First-principles data

At the DFT (LDA) level, wurtzite AlN alloyed with Li and Hf at 4.17% and 8.33% of the cation sites, respectively (stress-free, one quasi-random Al42Hf4Li2N48 cell) shows a longitudinal bulk acoustic wave velocity along the c axis, open circuit of 9.01 km/s.
At the r²SCAN+rVV10 level, antipolar orthorhombic (Pbca) ZrO2 with Si on 3.12% of the cation sites and uncompensated vacancies on 3.12% of the O sites (stress-free, one quasi-random Zr31SiO62 cell) (remark: not checked against measurements) shows an energy difference from the polar Pca2_1 phase, E − E(Pca2_1) of -15.1 meV per formula unit.
At the PBEsol at r²SCAN's lattice level, a pair made of a Ga substitutional on Hf and the H interstitial in ordered Hf0.5Zr0.5O2 (Pc) (polar orthorhombic phase, Hf and Zr in alternate (001) planes, charge 0, C1 symmetry, local vibrational mode: the 2nd highest of 2, a bend or wag of H across its bond to O) shows an ω_harm of 1108 cm-1.
According to ωB97X-D3(BJ), gaseous GeFI3⁺ (doublet, cation of: fluorotriiodogermane) has a zero-point vibrational energy (ZPVE) of 0.130 eV, a lowest harmonic vibrational frequency of 57 cm-1 and a maximum harmonic wavenumber ν̃_max of 768 cm-1.
At the DFT-PBEsol level, perovskite SrSnO3 (stress-free, space group Pnma) (remark: not checked against measurements) shows a lowest zone-centre optical mode frequency (20-atom cell, LO–TO splitting neglected) of 94 cm-1 and a maximum optical phonon frequency at Γ (20-atom cell, LO–TO splitting neglected) of 712 cm-1.
According to rev-vdW-DF2, the reaction CO2* → CO* + O* on Si-terminated PtSi(011) (axes b < a < c) (remark: not checked against measurements; the surface itself rearranges) has a ΔrE for separately adsorbed species of 0.21 eV.
According to ωB97M-V//ωB97X-D3(BJ), gaseous FeBr(CO)3 (name: bromotricarbonyliron) (remark: not checked against measurements; a ground state's spin is unsure; spin-contaminated) has a vertical electron affinity of 1.29 eV.
At the a mean-field microkinetic model on rev-vdW-DF2 (worse than guessing on published processes) level, thermal ALD of RuAl on Al-terminated RuAl(100) from Ru(CO)5, then Al(CH3)3, then H2 (doses: 10 Pa for 2 s then 100 Pa for 10 s then 100 Pa for 10 s, with 5 s purges) (remark: this model missed its lab check; growth from the precursor alone may be false; the model has no sink for the precursor's carbon, so any that stays limits growth; no growth of RuAl, with solid Al2O3 favoured; that may be false, as this functional puts deposition too far uphill; not yet steady) shows a net Al growth per cycle at 300 °C of 0.035 atoms/nm² and a net Ru growth per cycle at 300 °C of 0.00 atoms/nm².
According to transition-state theory with Eckart tunneling on PBE0-D3(BJ)//ωB97X-D3(BJ), the oxidative addition Ir(acac)(g) + CH3OH(g) → IrH(CH3O)(acac)(g) (acac: acetylacetonate) (remark: the same calculation in ωB97M-V missed its lab check on rates; in ωB97M-V at 300 °C it's limited by collisions, so only an upper bound; overstated, as the saddle lies below the reactants; may be far slower at low pressure) has a log₁₀ of the second-order rate constant (cm³ molecule⁻¹ s⁻¹) in the infinite-pressure limit at 100 °C of -9.4, a log₁₀ of the second-order rate constant (cm³ molecule⁻¹ s⁻¹) in the infinite-pressure limit at 200 °C of -9.3, a log₁₀ of the second-order rate constant (cm³ molecule⁻¹ s⁻¹) in the infinite-pressure limit at 300 °C of -9.3 and a log₁₀ of the second-order rate constant (cm³ molecule⁻¹ s⁻¹) in the infinite-pressure limit at 400 °C of -9.5.
According to DD-PBE0 + transition-state theory with r²SCAN prefactors, a-In-Ga-Zn-O (In:Ga:Zn = 2:3:1) containing an H_i defect (174-atom sample no. 8) (remark: a learned potential made the glass; the activation energy is too high, to judge by measurements; the highest saddle's energy is only estimated) has a trap-limited defect diffusivity at 300 °C as log10(D in cm²/s), EF at the CBM, trapping in charge state -1 of -12.9 and a trap-limited defect diffusivity at 400 °C as log10(D in cm²/s), EF at the CBM, trapping in charge state -1 of -11.2.
At the rev-vdW-DF2//r²SCAN+rVV10 level, the reaction O(surface) + F2(g) → 2 F(surface) + 1/2 O2(g) on F-substituted anatase TiO2(101), with 1.7 O/nm² of the initially bare surface replaced by 2 F per O (1.16 nm² cell) (remark: not checked against measurements) shows a coverage-averaged reaction energy, 0 → this coverage of -4.32 eV.
According to ωB97X-D3(BJ), the gas-phase protolysis Al(CH3CH(CH3)O)(CH3)2 + HCOOH → Al(CH3CH(CH3)O)(HCOO)(CH3) + CH4 has a ΔSr(T = 298 K, P = 1 bar) of -55.5 J/(mol K) and a ZPE correction to ΔH_rxn of 1.4 kJ/mol.
According to DD-r²SCAN, a pair made of a F substitutional on C and a vacant Si site in 4H-silicon carbide (on the hexagonal site of Si and the quasi-cubic site of C, net spin 1 μB at charge +2 and 2 μB at charge +1) (remark: may be a broken-symmetry spin state; such barriers missed their lab check, and real ones can be far lower) has a classical barrier to hole trapping by the defect in charge state +1, from configuration-coordinate curves of 0.42 eV and a Marcus hole-capture barrier, q = +1 of 0.40 eV.
According to PBE0-D3(BJ)//ωB97X-D3(BJ), the gas-phase dissociative ionization e⁻ + Cu(OH)(dmap) → Cu(OH) + dmap⁺ (rearranged) + 2 e⁻ (dmap: 1-dimethylamino-2-propoxo) (remark: not checked against measurements) has a minimum energy thermochemically required for the reaction at 0 K of 8.20 eV.
According to r²SCAN+rVV10//rev-vdW-DF2, the splitting of surface-bound CH3CH2OH into surface-bound CH2CH2OH and one H adatom on Ru(0001) with C6H5C2H5 preadsorbed at an areal density of 1.3 nm⁻² (1.59 nm² cell, PhEt: ethylbenzene) (remark: the same calculation in rev-vdW-DF2 missed its lab check on clean surfaces' barriers; any barrier to entering the layer is left out) has an Ea,app (from the gas-phase reactant) of -0.07 eV.
At the HSE06 on r²SCAN geometries level, an O atom (bonded to 1 In and 2 Ga; to 2 In and 1 Ga without the defect; 1.98 Å from the defect) at an O vacancy holding one H (charge +1; as H on metal; the missing O was bonded to 1 In and 2 Ga; nearest metals Ga at 1.8 Å, Ga at 2.2 Å, In at 2.5 Å, Ga at 2.8 Å and In at 3.6 Å) in amorphous indium gallium oxide with an atomic In:Ga ratio of 1:1 (remark: such values missed their lab check; a learned potential made the glass) shows a nuclear quadrupole coupling constant C_Q of ¹⁷O of 6.61 MHz.
At the r²SCAN+rVV10 level, hydroxylated rutile SnO2(110), with 4.7 terminal OH and 4.7 bridging OH per nm², after adsorbing 1.6 HF per nm² (1.29 nm² cell) (remark: sensitive to the slab's thickness) shows an average Bader charge, before surface modification, on surface O atoms that receive 1 added H of -1.24 e and a mean atoms-in-molecules (AIM) Bader charge after the modification for surface O having 1 added H in its coordination shell of -1.23 e.
At the ωB97M-V//PBE0-D3(BJ) level, the gas-phase reaction PH2(hmds) → PH2 + hmds (hmds: bis(trimethylsilyl)amido) (remark: not checked against measurements) shows a bond dissociation enthalpy (BDE) at 298 K of 340.0 kJ/mol, a Gibbs free energy of reaction at 298 K and 1 bar of 283 kJ/mol, a Gibbs free energy of reaction at 500 K and 1 bar of 244 kJ/mol and a Gibbs free energy of reaction at 700 K and 1 bar of 207 kJ/mol.
At the hybrid DFT (HSE06) level, wurtzite AlN with germanium substituted on 6.25% of cation sites and a compensating cation-vacancy concentration of 2.08% of cation sites (stress-free, one quasi-random Al44Ge3N48 cell) (remark: not checked against measurements) shows an a lattice parameter of 3.110 Å and a lattice parameter c of 4.976 Å.
According to DFT (r2SCAN), the S-containing symmetric tilt CSL boundary Σ13 (431)[-111] in fcc-Cu (substituting for Cu, 3.07 solute atoms per nm²) has a smallest distance between an sulfur atom and any copper atom of 2.26 Å, a net Bader charge of the S solute atom of -0.81 e and a GB expansion along the plane normal, referenced to the clean GB of 0.04 Å.
At the transition-state theory on rev-vdW-DF2//r²SCAN+rVV10 level, tetrakis(dimethylamido)zirconium adsorbed on amorphous Al2O3 with 7.2 OH per nm² (1.11 nm² cell, gas at 10 Pa) (remark: not checked against measurements; crowded by its periodic images; includes a surface proton's move; one patch of a glass that a learned potential made; the slab has a lower form) shows a log10 θeq of the intact molecule at 250 °C, neglecting reactions of -3.7.
According to ωB97M-V/SMD//B3LYP-D4, the aqueous cleavage of the Si-N bond of Si(OH)3-N(SiH3)2 (a cluster model of silicon nitride) by NH2OH (by its O) (3 further explicit waters, etchant at 1 mol/L, associative path) (remark: this method missed its lab check; ωB97M-V's Si-N barriers are far below those from measured etch rates) has a Gibbs free energy of activation ΔG‡ at 25 °C for the greatest climb from the reactants or any previously reached minimum of 83.1 kJ/mol, a log10 of the Eyring rate constant per bond (s⁻¹) at 25 °C and 1 M etchant of -1.8 and a log10 of the bimolecular Eyring rate constant per bond (L mol⁻¹ s⁻¹, 25 °C, dilute limit) of -1.8.
At the ωB97X-D3(BJ) level, gaseous MgCp(SH)⁺ (doublet, cation of: (cyclopentadienyl)(sulfanyl)magnesium) shows a Hirshfeld charge on Mg of 0.62 e, a Hirshfeld charge on the Cp ligand of 0.58 e, a q_Hirshfeld(SH) of -0.20 e, a Hirshfeld Nα − Nβ for the Mg atom of 0.05, a Hirshfeld spin density on the cyclopentadienyl ligand of 0.92 and a Hirshfeld spin population on the sulfanyl ligand of 0.03.
At the r²SCAN+rVV10+SOC level, F_ad on free-standing ML GaTe (remark: the same atoms are lower as another defect; such values missed their lab check) shows a transition level ε(+/0) measured from the VBM of 0.68 eV, a transition level ε(+/0) measured down from the CBM of 1.03 eV, an absolute (+1/0) transition level (vacuum level = 0) of -4.73 eV, a transition level ε(0/-) measured from the VBM of 0.80 eV, a transition level ε(0/-) measured down from the CBM of 0.91 eV and an absolute (0/-1) transition level (vacuum level = 0) of -4.61 eV.